Task: estimate the r²SCAN+rVV10 result for the reaction Hf(MeCp)2Me(OMe) → Hf(MeCp)2(OMe)* + Me* (Hf(MeCp)2Me(OMe) = methoxo(methyl)bis(methylcyclopentadienyl)hafnium) at a full inhibitor layer of butylphosphonic acid (bound by BuPO3H2 → PC4H10O3* + ½ H2; 5.7 per nm²) on bare Ru(0001) (1.57 nm² cell) (remark: not checked against measurements; a surface atom is drawn up, over an unknown barrier; the reference layer relaxed to a lower form; the top may be a constrained point on the way into the layer).
Answer: apparent barrier (transition state vs. separated reactants) 6.94 eV and TS energy on the inhibited surface relative to that on the uninhibited surface, each at its best site 8.65 eV

Task: estimate the a mean-field microkinetic model on rev-vdW-DF2 (worse than guessing on published processes) result for Mo deposition on an Mo(110) substrate by thermal ALD with sequential exposures to Mo(PF3)6 and then O2 (doses: 10 Pa for 2 s then 100 Pa for 10 s, with 5 s purges) (remark: this model missed its lab check; saturation is unsure, as dense layers rebuild the surface; no growth of Mo, with solid MoO2 favoured; that may be false, as this functional puts deposition too far uphill).
Answer: net GPC (Mo, 100 °C) 0.00 atoms/nm², net GPC (Mo, 200 °C) 0.00 atoms/nm², net GPC (Mo, 300 °C) 0.00 atoms/nm² and net GPC (Mo, 400 °C) 0.00 atoms/nm²

Q: What does detailed balance with unit sticking on r²SCAN+rVV10//rev-vdW-DF2 give for SiI3OCH3 adsorbed on Si-terminated NbSi2(10-12) (remark: the same calculation in rev-vdW-DF2 missed its lab check on binding energies)?
A: The log10 k_des (s⁻¹) at 200 °C is 10.1, the log10 k_des (s⁻¹) at 300 °C is 11.5 and the log10 k_des (s⁻¹) at 400 °C is 12.4.

Task: estimate the r²SCAN+rVV10//rev-vdW-DF2 result for the reaction Ti(CH3)* + H* → Ti* + CH4* on Si-terminated C49-TiSi2(021) (axes a < c < b) (remark: the same calculation in rev-vdW-DF2 missed its lab check; the saddle is only one stage's, and another may be higher; DFT didn't follow the whole path).
Answer: activation barrier from reactants adsorbed at infinite separation 1.05 eV